Calculated properties

PBEsol (partly with r2SCAN force constants) + T-matrix and Boltzmann transport run on beta-silicon nitride (P63/m, hexagonal), In_Si defect, orientationally averaged, -3 charge state, In displaced on relaxation into an interstitial–vacancy-like pair, without phonon–carrier scattering (remark: the same calculation in r2SCAN missed its lab check on dopants that give free carriers; the defect's scattering is probably a little low; this method makes the pure crystal's conductivity far too high) finished: κ_lat(300 K) at a defect concentration of 1×10¹⁷ cm⁻³ = 162 W m⁻¹ K⁻¹, lattice thermal conductivity at 300 K for a defect concentration of 1 × 10¹⁸ cm⁻³ = 154 W m⁻¹ K⁻¹, phonon thermal conductivity at 300 K and a defect density of 1 × 10¹⁹ cm⁻³ = 118 W m⁻¹ K⁻¹, κL at 300 K with 1 × 10²⁰ defects/cm³ = 49.7 W m⁻¹ K⁻¹
HSE06 (partly with r2SCAN force constants) + T-matrix and Boltzmann transport run on B3 aluminum phosphide, N_P defect, neutral defects at 1e20 cm⁻³ (remark: the same calculation in r2SCAN missed its lab check) finished: κL (300 K, defect mass perturbation only) = 92.5 W m⁻¹ K⁻¹, κL (300 K, defect IFC perturbation only) = 76.6 W m⁻¹ K⁻¹
HSE06 (partly with r2SCAN force constants) + T-matrix and Boltzmann transport run on ZnInGaO4 (indium gallium zinc oxide) (R3m, rhombohedral), Sn_Ga defect, ordered host, defect charge +1, defect density 1E20/cm³, carrier scattering of phonons omitted, direction-averaged (remark: the same calculation in r2SCAN missed its lab check on dopants that give free carriers; the real, disordered material conducts heat much less well) finished: κL (300 K, defect mass perturbation only) = 24.5 W m⁻¹ K⁻¹
HSE06 (partly with r2SCAN force constants) + T-matrix and Boltzmann transport run on wurtzite aluminum nitride, P_N defect, charge state +1, 1 unpaired electron, free-carrier scattering neglected, defect concentration 1×10²⁰ cm⁻³, directionally averaged (remark: the same calculation in r2SCAN missed its lab check on dopants that give free carriers; leaves out scattering by the defect's spin or reorientation) finished: κL (300 K, defect mass perturbation only) = 290 W m⁻¹ K⁻¹